Simulation summary

formula; symmetry; system; theory; remark; result
wurtzite BeO; P63mc; Cl on O's site, charge +1, no free-carrier scattering, 1e20 defects/cm³, averaged over directions; r2SCAN + T-matrix and Boltzmann transport; "this method missed its lab check on dopants that give free carriers; the defect's scattering is probably a little low"; "lattice thermal conductivity at 300 K (free paths limited by boundaries to 20 nm) 43.7 W/(m K); lattice thermal conductivity at 300 K (free paths limited by boundaries to 100 nm) 94.5 W/(m K); lattice thermal conductivity at 300 K (free paths limited by boundaries to 1000 nm) 154 W/(m K)"
monoclinic hafnium(IV) oxide; P21/c; H dopant on an O site, threefold-coordinated O site, -1 charge state, off-center H, free-carrier scattering neglected, defect concentration 1×10²⁰ cm⁻³, directionally averaged; r2SCAN + T-matrix and Boltzmann transport; "this method missed its lab check on dopants that give free carriers; the defect's scattering is probably a little low; the change in the bonds probably reaches beyond the atoms calculated; the host's anharmonic force constants fit less well than usual"; lattice thermal conductivity at 300 K (with only the defect's force-constant change) 9.85 W/(m K)
gallium mononitride; -; Cu dopant on a Ga site, defect charge -1, spin moment 1 μB, n_def = 1×10²⁰ cm⁻³, scattering by free carriers excluded, direction-averaged; r2SCAN + T-matrix and Boltzmann transport; "this method missed its lab check on dopants that give free carriers; the defect's scattering is probably a little low; leaves out scattering by the defect's spin or reorientation"; lattice thermal conductivity at 300 K (with only the defect's force-constant change) 72.0 W/(m K)
4H-carborundum; -; In dopant on a C site, 4H phase, defect on the C h site, charge state -1, without free-carrier scattering, orientationally averaged; r2SCAN + T-matrix and Boltzmann transport; "this method missed its lab check on dopants that give free carriers; the defect's scattering is probably a little low"; "lattice thermal conductivity at 300 K (1e17 defects/cm³) 423 W/(m K); lattice thermal conductivity at 300 K (1e18 defects/cm³) 392 W/(m K); lattice thermal conductivity at 300 K (1e19 defects/cm³) 298 W/(m K); lattice thermal conductivity at 300 K (1e20 defects/cm³) 140 W/(m K)"
IGZO; R3m; vanadium dopant on a Ga site, ordered cell, q = +2, no phonon-electron scattering, isotropic average; HSE06 (partly with r2SCAN force constants) + T-matrix and Boltzmann transport; "the same calculation in r2SCAN missed its lab check on dopants that give free carriers; the defect's scattering is probably a little low; the real, disordered material conducts heat much less well"; "lattice thermal conductivity at 300 K (1e17 defects/cm³) 25.4 W/(m K); lattice thermal conductivity at 300 K (1e18 defects/cm³) 25.4 W/(m K); lattice thermal conductivity at 300 K (1e19 defects/cm³) 25.1 W/(m K); lattice thermal conductivity at 300 K (1e20 defects/cm³) 22.7 W/(m K); lattice thermal conductivity at 300 K (1e21 defects/cm³) 14.8 W/(m K)"
zinc blende GeSi; F-43m; interstitial Na atom, ordered cell, defect charge +1, defect density 1e20 cm⁻³, scattering by free carriers not included; PBEsol (partly with r2SCAN force constants) + T-matrix and Boltzmann transport; "the same calculation in r2SCAN missed its lab check on dopants that give free carriers; the real, disordered material conducts heat much less well"; "lattice thermal conductivity at 300 K (free paths limited by boundaries to 20 nm) 7.38 W/(m K); lattice thermal conductivity at 300 K (free paths limited by boundaries to 100 nm) 16.4 W/(m K); lattice thermal conductivity at 300 K (free paths limited by boundaries to 1000 nm) 37.3 W/(m K)"
bixbyite diindium trioxide; Ia-3; Ge dopant on an In site, In site with S6 symmetry, charge state +1, free-carrier scattering neglected, defect concentration 1 × 10²⁰ cm⁻³; HSE06 (partly with r2SCAN force constants) + T-matrix and Boltzmann transport; "the same calculation in r2SCAN missed its lab check on dopants that give free carriers; the defect's scattering is probably a little low"; lattice thermal conductivity at 300 K (with only the defect's force-constant change) 12.4 W/(m K)
wurtzite ZnO; P63mc; Na on Zn's site, charge -1, no free-carrier scattering, 1e20 defects/cm³, averaged over directions; r2SCAN + T-matrix and Boltzmann transport; "this method missed its lab check on dopants that give free carriers; the defect's scattering is probably a little low"; lattice thermal conductivity at 300 K (with only the defect's force-constant change) 38.6 W/(m K)
α-Al2O3; R-3c; Be on Al's site, charge -1, Be relaxed off the site, no free-carrier scattering, 1e20 defects/cm³, averaged over directions; r2SCAN + T-matrix and Boltzmann transport; this method missed its lab check on dopants that give free carriers; lattice thermal conductivity at 300 K (with only the defect's mass change) 38.4 W/(m K)
diamond (carbon); -; substitutional Te dopant, defect charge +2, carrier-phonon scattering not included; PBEsol (partly with r2SCAN force constants) + T-matrix and Boltzmann transport; "the same calculation in r2SCAN missed its lab check on dopants that give free carriers; from a small supercell, whose images affect the defect strongly"; "lattice thermal conductivity at 300 K (1e17 defects/cm³) 2280 W/(m K); lattice thermal conductivity at 300 K (1e18 defects/cm³) 2100 W/(m K); lattice thermal conductivity at 300 K (1e19 defects/cm³) 1420 W/(m K); lattice thermal conductivity at 300 K (1e20 defects/cm³) 462 W/(m K)"
monoclinic gallium sesquioxide; -; As dopant on an O site, threefold-coordinated O site with two tetrahedral Ga neighbors, +1 charge state, free-carrier scattering neglected, defect concentration 1×10²⁰ cm⁻³, directionally averaged; PBEsol (partly with r2SCAN force constants) + T-matrix and Boltzmann transport; "the same calculation in r2SCAN missed its lab check on dopants that give free carriers; the defect's scattering is probably a little low"; lattice thermal conductivity at 300 K (with only the defect's force-constant change) 13.0 W/(m K)
BN; F-43m; C on B's site, neutral, 1 unpaired electron; r2SCAN + T-matrix and Boltzmann transport; "this method missed its lab check; leaves out scattering by the defect's spin or reorientation"; "lattice thermal conductivity at 300 K (1e17 defects/cm³) 814 W/(m K); lattice thermal conductivity at 300 K (1e18 defects/cm³) 810 W/(m K); lattice thermal conductivity at 300 K (1e19 defects/cm³) 773 W/(m K); lattice thermal conductivity at 300 K (1e20 defects/cm³) 579 W/(m K); lattice thermal conductivity at 300 K (1e21 defects/cm³) 283 W/(m K)"
aluminium nitride; -; Ru dopant on an Al site, q = +1, defect density 1×10²⁰ cm⁻³, without phonon-carrier scattering, orientational average; r2SCAN + T-matrix and Boltzmann transport; "this method missed its lab check on dopants that give free carriers; the defect's scattering is probably a little low"; "lattice thermal conductivity at 300 K (free paths limited by boundaries to 20 nm) 28.8 W/(m K); lattice thermal conductivity at 300 K (free paths limited by boundaries to 100 nm) 58.3 W/(m K); lattice thermal conductivity at 300 K (free paths limited by boundaries to 1000 nm) 87.9 W/(m K)"
gallium monophosphide; -; Si dopant on a P site, [defect] = 1×10²⁰ cm⁻³, q = -1, ignoring scattering from mobile carriers; r2SCAN + T-matrix and Boltzmann transport; this method missed its lab check on dopants that give free carriers; lattice thermal conductivity at 300 K (with only the defect's mass change) 104 W/(m K)
zinc blende boron monoarsenide; -; interstitial N atom, [defect] = 1×10²⁰ cm⁻³, q = +1, ignoring scattering from mobile carriers; PBEsol (partly with r2SCAN force constants) + T-matrix and Boltzmann transport; "the same calculation in r2SCAN missed its lab check on dopants that give free carriers; from a small supercell, whose images affect the defect strongly; rough, as an atom is too loosely held to be harmonic; rough, as its distortion may be an artifact of one k-point"; lattice thermal conductivity at 300 K (with only the defect's force-constant change, as if it had no mass) 145 W/(m K)
magnesium monoxide; -; As dopant on a Mg site, defect charge +3, carrier-phonon scattering not included; HSE06 (partly with r2SCAN force constants) + T-matrix and Boltzmann transport; "the same calculation in r2SCAN missed its lab check on dopants that give free carriers; the defect's scattering is probably a little low"; "lattice thermal conductivity at 300 K (1e17 defects/cm³) 54.8 W/(m K); lattice thermal conductivity at 300 K (1e18 defects/cm³) 54.6 W/(m K); lattice thermal conductivity at 300 K (1e19 defects/cm³) 52.6 W/(m K); lattice thermal conductivity at 300 K (1e20 defects/cm³) 40.6 W/(m K); lattice thermal conductivity at 300 K (1e21 defects/cm³) 19.7 W/(m K)"
zinc-blende GaAs; F-43m; O on As's site, charge +1, no free-carrier scattering, 1e20 defects/cm³; HSE06 (partly with r2SCAN force constants) + T-matrix and Boltzmann transport; "the same calculation in r2SCAN missed its lab check on dopants that give free carriers; the defect's scattering is probably a little low"; "lattice thermal conductivity at 300 K (free paths limited by boundaries to 20 nm) 5.42 W/(m K); lattice thermal conductivity at 300 K (free paths limited by boundaries to 100 nm) 10.0 W/(m K); lattice thermal conductivity at 300 K (free paths limited by boundaries to 1000 nm) 16.2 W/(m K)"
germanium; -; interstitial Si atom, defect charge +2, carrier-phonon scattering not included; PBEsol (partly with r2SCAN force constants) + T-matrix and Boltzmann transport; "the same calculation in r2SCAN missed its lab check on dopants that give free carriers; from a small supercell, whose images affect the defect strongly; the host's gap nearly or wholly closes in this functional"; "lattice thermal conductivity at 300 K (1e17 defects/cm³) 49.9 W/(m K); lattice thermal conductivity at 300 K (1e18 defects/cm³) 49.6 W/(m K); lattice thermal conductivity at 300 K (1e19 defects/cm³) 47.2 W/(m K); lattice thermal conductivity at 300 K (1e20 defects/cm³) 36.6 W/(m K); lattice thermal conductivity at 300 K (1e21 defects/cm³) 20.8 W/(m K)"
zinc-blende AlP; F-43m; W on Al's site, charge +1, 2 unpaired electrons, no free-carrier scattering, 1e20 defects/cm³; r2SCAN + T-matrix and Boltzmann transport; "this method missed its lab check on dopants that give free carriers; the defect's scattering is probably a little low; leaves out scattering by the defect's spin or reorientation"; lattice thermal conductivity at 300 K (with only the defect's force-constant change) 85.5 W/(m K)
indium monophosphide; -; Hf dopant on an In site, defect charge +1, carrier-phonon scattering not included; PBEsol (partly with r2SCAN force constants) + T-matrix and Boltzmann transport; "the same calculation in r2SCAN missed its lab check on dopants that give free carriers; the defect's scattering is probably a little low"; "lattice thermal conductivity at 300 K (1e17 defects/cm³) 51.0 W/(m K); lattice thermal conductivity at 300 K (1e18 defects/cm³) 49.9 W/(m K); lattice thermal conductivity at 300 K (1e19 defects/cm³) 42.0 W/(m K); lattice thermal conductivity at 300 K (1e20 defects/cm³) 23.3 W/(m K); lattice thermal conductivity at 300 K (1e21 defects/cm³) 9.86 W/(m K)"